First-principles data

formula & space group & system & functional & remark & result \\
\hline
BaTiO$_3$ & C222$_1$ & Ru atom occupying a Ti lattice site (site 1 of 2), 1/6 substitution & DFT (PBEsol) & - & net spin moment of the cell 2 μB; largest spin moment on one atom 1.137 μB \\
Tl$_5$F$_3$Br$_2$ & C2/m & S atom occupying a F lattice site (4-fold site), 1/9 substitution & HSE06 hybrid DFT & doubtful & net spin moment of the cell 1 μB; largest spin moment on one atom 0.254 μB \\
K2NiF4-type Ba$_2$SnO$_4$ & - & vanadium atom occupying a Sn lattice site, 1/5 substitution & r2SCAN meta-GGA & - & net spin moment of the cell 1 μB; largest spin moment on one atom 0.855 μB \\
SeS$_2$ & P1 & In atom occupying a Se lattice site (site 1 of 2), 1/12 substitution & HSE03 & doubtful & net spin moment of the cell 1 μB \\
In$_2$S$_3$ & - & Cl atom occupying a S lattice site (site 3 of 3) in a sheet, 1/12 substitution & DFT (PBEsol) & doubtful & net spin moment of the cell 0.316 μB; largest spin moment on one atom 0.045 μB \\
CaTi2O4-type MgAl$_2$O$_4$ & - & Zn atom occupying an Al lattice site, 1/20 substitution & DFT (PBEsol) & - & net spin moment of the cell 0.999 μB; largest spin moment on one atom 0.233 μB \\
ScGaAlN3 & Cmc21 & neutral Sc vacancy, 24-atom cell & DFT (PBEsol) & - & net spin moment of the cell 2.949 μB; largest spin moment on one atom 0.804 μB \\
NaSrLaBr$_6$ & P3 & neutral native La interstitial, supercell of 27 atoms & DFT-LDA & doubtful: the moment doesn't fit the electron count, so bands are partly filled on this k-mesh & net spin moment of the cell 1.25 μB; largest spin moment on one atom 0.250 μB \\
In2Al3P5 & C2 & Ge substituting for In, 1 in 6 & MS0 & - & net spin moment of the cell 0.998 μB; largest spin moment on one atom 0.138 μB \\
stannite Cu2ZnGeS4 & I-42m & As substituting for Ge, 1 in 5 & DFT (PBEsol) & - & net spin moment of the cell 0.926 μB; largest spin moment on one atom 0.094 μB \\
Sn6SiO8 & I-4m2 & Re substituting for Sn, 1 in 12 & LAK & - & net spin moment of the cell 1 μB; largest spin moment on one atom 1.047 μB \\
LaCrF6 & Fm-3m & O substituting for F, 1 in 24 & r2SCAN meta-GGA & - & net spin moment of the cell 11 μB; largest spin moment on one atom 2.542 μB \\
ordered Hf$_{0.4}$Zr$_{0.2}$Ti$_{0.4}$S$_2$ & P3m1 & Fe atom occupying a Ti lattice site (site 1 of 2), 1/6 substitution & r2SCAN+rVV10 & doubtful: the moment doesn't fit the electron count, so bands are partly filled on this k-mesh & net spin moment of the cell 4.875 μB; largest spin moment on one atom 3.642 μB \\
Ba3ZrTi2O9 & P-3m1 & neutral Zr-on-Ba antisite (site 2 of 2), 30-atom cell & DFT (PBEsol) & doubtful: the moment doesn't fit the electron count, so bands are partly filled on this k-mesh & net spin moment of the cell 0.751 μB; largest spin moment on one atom 0.211 μB \\
NaLiSeO4 & I-4 & N substituting for O, 25% N & r2SCAN meta-GGA & - & net spin moment of the cell 1 μB; largest spin moment on one atom 0.584 μB \\
Gd$_7$RuI$_{12}$ & R$\bar{3}$ & Hf atom occupying a Gd lattice site (6-fold site), 1/14 substitution & r2SCAN meta-GGA & - & net spin moment of the cell 100 μB; largest spin moment on one atom 7.323 μB \\